| Compound | Symmetry | Theory | Heat of formation [eV per atom] |
|---|---|---|---|
| KNb3O2N4 | C2/c | r²SCAN+rVV10 | -1.64 |
| U2Ir3Zn14 | R-3m | DFT (PBE) | -0.14 |
| ZnMn2OF4 | Imm2 | r²SCAN+U | -2.60 |
| Ti2Ni5Pt | Cmcm | r2SCAN meta-GGA | -0.56 |
| CaY2HfO6 | R3 | r2SCAN meta-GGA | -3.71 |
| Zn2ThSiN4 | I-42m | HSE06 hybrid DFT | -0.88 |
| HfIrSi | P-62m | r2SCAN meta-GGA | -1.13 |
| LuUB8 | Cmmm | r2SCAN meta-GGA | -0.57 |
| V2O3(OH) | Pmc21 | r²SCAN+U | -2.21 |
| KNiO2 | P212121 | r²SCAN+U | -1.20 |
| Cs4BiSbCl12 | R3m | r²SCAN+rVV10 | -1.71 |
| LiCuUO4 | Imma | r2SCAN meta-GGA | -2.43 |